the reactant complex of the gas-phase oxidative addition RhCl3 + N2H4 → Rh(NH2)2Cl3, singlet by ωB97X-D3(BJ) → q$_{Hirshfeld}$ (first reactant fragment) -0.43 e
the reactant complex of the gas-phase ligand exchange Mo(C2H5)Cl3 + Zn(C2H5)2 → Mo(C2H5)2Cl2 + Zn(C2H5)Cl, triplet by ωB97X-V → q$_{Hirshfeld}$ (first reactant fragment) -0.06 e, net unpaired spin population on the atoms from the first reactant 1.93